Simulation summary

r2SCAN predicts that N interstitial migration in NbAl₃ in I4/mmm, No. 139 (remark: not checked against measurements) has a diffusion barrier in the (001) plane without zero-point correction of 1.22 eV and a zero-point-corrected activation energy for migration in the (001) plane of 1.21 eV. RPBE on rescaled r2SCAN geometries predicts that B interstitial migration in Zr in P6₃/mmc, No. 194 (remark: the same calculation in r2SCAN missed its lab check on diffusivities) has a diffusion barrier in the (001) plane without zero-point correction of 1.47 eV and an energy barrier to diffusion parallel to the (001) plane with zero-point vibrational energy from r2SCAN of 1.43 eV. PBEsol on rescaled r2SCAN geometries gives O interstitial migration in Ti₂AlN in P6₃/mmc, No. 194 (remark: not checked against measurements) a diffusion barrier in the (001) plane without zero-point correction of 1.61 eV and an energy barrier to diffusion parallel to the (001) plane with zero-point vibrational energy from r2SCAN of 1.60 eV.